Computed values

Q: What does r2SCAN meta-GGA give for an extra H atom in amorphous Ta50N32O18 (in one cell, at the most stable site, with nearby atoms Ta 1.94, Ta 1.97, O 2.28 Å away) (remark: a learned potential made the glass)?
A: The Bader charge on H is -0.47 e, the approximate V̄_H per atom is -1.3 Å³ and the greatest distance moved by a host atom (one of the tantalum atoms) is 0.12 Å.

Task: estimate the r2SCAN meta-GGA result for an O vacancy occupied by a single H atom in amorphous In-Ga-Zn-O (In:Ga:Zn = 5:1:3) (q = 0, H–Ga = 1.68 Å, H–In = 2.13 Å, nearest O at 2.74 Å from H) (remark: a learned potential made the glass).
Answer: Bader charge of H -0.49 e

Q: What does r2SCAN meta-GGA give for an O vacancy occupied by a single H atom in amorphous In-Ga-Zn-O (In:Ga:Zn = 2:3:1) (q = 0, H–Ga = 1.62 Å, H–In = 2.07 Å, nearest O at 2.35 Å from H) (remark: a learned potential made the glass)?
A: The Bader charge of H is -0.49 e.

Task: estimate the r2SCAN meta-GGA result for an additional H atom in a-Ti₃₇Al₂₇C₃₆ (single supercell, lowest-energy position, d(Ti) = 1.83, 1.94, 1.99 Å) (remark: a learned potential made the glass).
Answer: Bader charge on H -0.69 e, approximate V̄_H per atom 1.7 Å³ and greatest distance moved by a host atom (one of the aluminum atoms) 0.09 Å

Q: What does r2SCAN meta-GGA give for a single H trapped at an O vacancy in amorphous In–Ga–O with an In:Ga cation ratio of 1:5 (0 charge state, H–Ga bond length 1.58 Å, shortest H···O distance 2.60 Å) (remark: a learned potential made the glass)?
A: The Bader charge of H is -0.42 e.

Q: What does r2SCAN meta-GGA give for an O vacancy occupied by a single H atom in amorphous In-Ga-Zn-O (In:Ga:Zn = 2:1:2) (0 charge state, H coordinated to one Zn (1.86 Å) and two In (1.93, 2.23 Å), nearest O 2.35 Å from H) (remark: a learned potential made the glass)?
A: The Bader charge of H is -0.49 e.

Q: What does r2SCAN meta-GGA give for H at a vacancy trap on the Ta sublattice of TaC [Fm3̄m] (H in 1-fold C coordination)?
A: The Bader charge on H is 0.10 e and the V_Bader(H) is 3.4 Å³.

Task: estimate the r2SCAN meta-GGA result for interstitial H in RuTi [Pm-3m] (most stable site, H next to 2 Ru and 2 Ti).
Answer: Bader charge on H -0.43 e and V_Bader(H) 3.5 Å³

Task: estimate the r2SCAN meta-GGA result for interstitial H in amorphous InGaZnO4 of low density (4.75 g/cm³) (charge 0, with H bonded to In at 1.85 Å, and 2.55 Å from the nearest O) (remark: a learned potential made the glass).
Answer: Bader charge of H -0.12 e

Task: estimate the r2SCAN meta-GGA result for an additional H atom in a-Ti₄₂Si₈N₅₀ (in one cell, at the most stable site, with nearby atoms Si 1.50, Ti 2.19, N 2.40 Å away) (remark: a learned potential made the glass).
Answer: Bader charge on H -0.69 e, approximate V̄_H per atom 2.4 Å³ and greatest distance moved by a host atom (one of the titanium atoms) 1.26 Å

Q: What does r2SCAN meta-GGA give for hydrogen interstitial (H_i) in a-In-Ga-Zn-O with In:Ga:Zn = 1:2:1 (0 charge state, H–Zn bond length 1.70 Å, shortest H···O distance 2.33 Å) (remark: a learned potential made the glass)?
A: The Bader charge of H is -0.08 e.

Task: estimate the r2SCAN meta-GGA result for an extra H atom in amorphous TiN (in one cell, at the most stable site, with nearby atoms Ti 1.91, Ti 1.93, Ti 2.02, Ti 2.02 Å away) (remark: a learned potential made the glass).
Answer: Bader charge on H -0.67 e, approximate V̄_H per atom 3.0 Å³ and greatest distance moved by a host atom (one of the titanium atoms) 1.20 Å